Computed values

Task: estimate the DFT-r2SCAN result for orthorhombic Al3 Cu1 Hf1 Ir2 Zr2 in Amm2.
Answer: L* (CIELAB colour) 79, a* value 1, CIE 1976 b* coordinate 1 and colour coordinate C* (CIELAB) 1